Simulation summary

IrMoO<sub>5</sub> in #38, (001) biaxial strain, ε = +3.6%
functional: r2SCAN
remark: doubtful
strain energy: 52.70 meV per atom

CaGeSi in R3m
functional: PBE
heat of formation: -0.42 eV atom⁻¹

Hf<sub>2</sub>SnO<sub>6</sub> in #164, under 10 GPa
functional: PBEsol
remark: without LO-TO splitting
highest Γ-point phonon frequency: 623 cm-1

MnPtNi2 in Pmm2
functional: PBEsol
net magnetic moment μ: 1.25 Bohr magnetons per atom

TiGeSi in #15
functional: r2SCAN
mean atomic volume: 14.9 Å³ per atom

Al<sub>3</sub>SbAs<sub>2</sub> in #44
functional: PET-OMat-S (machine-learned potential)
mean atomic volume: 25.6 Å³ per atom

B2 NiAl, +1.5% shear deformation between [110] and [001]
functional: PBEsol
electronic DOS in a window of about ±0.2 eV centered on the Fermi energy: 0.414 states/eV per atom
mean Fermi speed: 7.337 10⁵ m/s
strain energy: 1.014 meV per atom
τ<sub>shear</sub>: 1.889 GPa

ordered AlP<sub>0.2</sub>As<sub>0.8</sub> in #160
functional: PBEsol
electron effective mass m*: 0.31 m_0

InGaO3 in I4/mcm, at 3 GPa
functional: PBE0@PBE
computed E<sub>gap</sub>: 2.40 eV
lab value: InGaO3 (β-Ga2O3 type, C2/m) at ambient pressure: band gap 3.3 eV (approximate)

NbN in #109, (100) biaxial strain, ε = +2%
functional: PBE
c-axis length: 10.54 Å
ρ: 7.860 g/cc
average nearest-neighbor distance: 2.241 Å
shortest N–X distance (X in the first shell): 2.240 Å
longest center-to-vertex distance in the N coordination polyhedron: 2.318 Å
(100) out-of-plane strain: -0.756 %
lab value: unstrained NbN (cubic, Fm-3m): density 8.36 g/cm³ (theoretical (X-ray) density)

In3AlAs4 in Cm, -1.5% biaxial strain in the (001) plane
functional: HSE06@PBE
computed E<sub>gap</sub>: 0.90 eV

ordered GaSe<sub>0.5</sub>S<sub>0.5</sub> in #156, -4.5% (0001) biaxial strain, out-of-plane dimension fixed
functional: HSE06@PBE
computed E<sub>gap</sub>: 2.05 eV